## Pd5GaAs in P4/mmm
DFT-r2SCAN results
density: 10.42 g cm⁻³
decomposition energy ΔE_d (compound minus competing phases): -17 meV/atom
cohesive energy E_c: 4.25 eV atom⁻¹
DOS(E_F): 0.12 per eV per atom